Simulation summary

crystal  symmetry  method  result
YAg2Ga  No. 194  r2SCAN meta-GGA  C11 134 GPa; C12 80.9 GPa; C13 56.7 GPa; C33 137 GPa; C44 28.6 GPa
Y4GeTe3  Cmmm  r2SCAN+rVV10  C44 27.3 GPa; C55 71.1 GPa; C66 26.3 GPa
La4Bi2SbN2  C2/m  r2SCAN+rVV10  C46 5.8 GPa
La2Ag7Al3  No. 10  r2SCAN meta-GGA  C46 -0.3 GPa
Co3Ni  No. 11  r2SCAN meta-GGA  C11 385 GPa; C12 125 GPa; C13 174 GPa; C22 437 GPa; C23 130 GPa; C33 374 GPa
BaSr2RhO6  No. 14  r2SCAN meta-GGA  C44 33.8 GPa; C55 43.2 GPa; C66 34.2 GPa; C15 -1.5 GPa; C25 -12.9 GPa; C35 13.7 GPa
CuInTeS  No. 9  r2SCAN+rVV10  C46 0.1 GPa
VTeSe4  No. 12  r2SCAN+rVV10  C46 -3.4 GPa